Calculated properties

formula	space group	system	functional	remark	result	experiment
Mn at the Σ13 (431)[-111] symmetric tilt grain boundary in fcc Cu	-	substituting for Cu 2.4 Å from the boundary plane, one solute atom per 0.98 nm²	r2SCAN meta-GGA	this method missed its lab check	segregation energy from a substitutional site in bulk Cu (negative if bound) -0.09 eV	-
gas-phase dissociative ionization e⁻ + HfMe(NMe2) → HfMe⁺ + NMe2 + 2 e⁻	-	-	CCSD(T)//ωB97X-D3(BJ)	not checked against measurements; the spin-orbit correction may lower a closed shell slightly too much	thermochemical threshold energy at 0 K 10.57 eV	-
a-SiBCN (8 at.% H, Si28B24N54C8H10 supercell)	-	reaction B-C + H2O → B-OH + H-C of one molecule with one B-C bond, at one 1.42 Å bond picked for a low transition state, with the attacked B bonded to 1 N and 1 C, and the leaving C to 1 B and 2 Si at angles of 117° and 125° to the bond	rev-vdW-DF2 on r2SCAN+rVV10 geometries	the same calculation in r2SCAN+rVV10 missed its lab check on reaction energies; the glass is a bond-switching model; this glass's gap and easiest reactions may be those of defects; the molecule splits at another bond first; the attacked bond doesn't fully break	reaction energy (from the free gas and the empty glass, negative if favourable) -2.06 eV	-
defect complex of an oxygen vacancy and an added fluorine atom near the a-HfO2/a-InGa3Zn2O8 heterointerface	-	2.5 Å into the amorphous InGa3Zn2O8 from interface 1	HSE06 hybrid DFT	one site in one model; includes a wider rearrangement of the stack; a lower structure may be missing; not checked against measurements	binding energy (positive if bound) relative to a free F atom (Fermi level at the VBM of amorphous InGa3Zn2O8) 2.14 eV; binding energy (positive if bound) relative to a free F atom (Fermi level at mid-gap of amorphous InGa3Zn2O8) 3.57 eV	-
TiAlN2	I41/amd	Mn diffusing interstitially, an ordered alloy	optB86b-vdW on r2SCAN geometries	not checked against measurements	migration barrier (in all three dimensions) 0.72 eV; solution energy at the highest saddle (against bulk Mn) 7.94 eV	-
amorphous In-Ga oxide (In:Ga = 1:2)	-	Ga atom (neighbours O at 1.77, 1.87, 1.90 and 1.97 Å; nearest metal Ga at 2.65 Å; 4.18 Å from the defect) at an O vacancy (charge +1; the missing O was bonded to 2 In and 2 Ga; nearest metals Ga at 1.8 Å, In at 2.1 Å, In at 2.2 Å, Ga at 2.5 Å and Ga at 3.8 Å)	HSE06 on r2SCAN geometries	a learned potential made the glass; this form is never the stable one in HSE06	net s spin on the atom (in its PAW sphere) 0.002 electrons; net p spin on the atom (in its PAW sphere) 0.003 electrons; net d spin on the atom (in its PAW sphere) 0.001 electrons	-
zinc-blende CdS	F-43m	interstitial Na	DD-RSH-CAM + a hydrogenic model with r2SCAN's band mass	a lower state may be missing; this method missed its lab check	transition level above valence band (+1/0) 2.65 eV; transition level below conduction band (+1/0) 0.03 eV	CdS (P63mc): defect level below the conduction band = 31.5 meV, or 0.0315 eV (for Na, interstitial donor)
low-density amorphous structure of InGaZnO4 at 4.75 grams per cubic centimetre	-	O atom (bonded to 1 In, 1 Ga and 1 Zn; 3.48 Å from the defect) at an O vacancy holding one H (charge +1; as H on metal; the missing O was bonded to 1 Ga and 2 Zn; nearest metals Ga at 1.8 Å, Zn at 2.1 Å, Zn at 2.8 Å, In at 3.1 Å and Ga at 3.7 Å)	LAK on r2SCAN geometries	such values missed their lab check; a learned potential made the glass	quadrupole coupling C_Q of ¹⁷O 4.04 MHz	-
O3 adsorbate on non-crystalline SiO2 with an areal density of 4.1 OH groups per nm²	-	coverage 0.69 per nm², intact	rev-vdW-DF2//r2SCAN+rVV10	the same calculation in r2SCAN+rVV10 missed its lab check; one small patch, and a learned potential made the glass; the surface is metastable, as it has a lower form	adsorption energy (negative if bound) -0.31 eV	-
gaseous ZnMe(NCO)⁺	-	doublet, cation of: (isocyanato)(methyl)zinc	ωB97X-D3(BJ)	-	Zn-C distance (center to ligand) 1.913 Å; Zn-N distance 1.979 Å; C-Zn-N angle 180 degrees	-
one Mo atom on free-standing pristine monolayer 1H-MoSe2	-	-	HSE06+rVV10 on r2SCAN+rVV10 geometries	not checked against measurements; a trap on the path costs more to leave; assumes that the spin changes freely	barrier to pass through the sheet from where it lands 0.87 eV	-
Pt5TlAs	P4/mmm	r2SCAN structure	r2SCAN + Boltzmann transport with a constant mean free path	this method missed its lab check; the bands' parts of the mean Hall coefficient nearly cancel, so unequal scattering could change even its sign	apparent carrier density from the size of the mean Hall coefficient at 295 K 1.09 ×10²² cm⁻³; Hall mobility at 295 K per nm of mean free path 1.53 cm²/(V s)	-